rev-vdW-DF2 run on SiCl4 adsorbed on Ni/Si-terminated NiSi(111) precovered with 1.9 (EtCp) per nm², 1.54 nm² cell (remark: this method missed its lab check on clean surfaces) finished: ΔE_ads (negative for stable adsorption) = -0.46 eV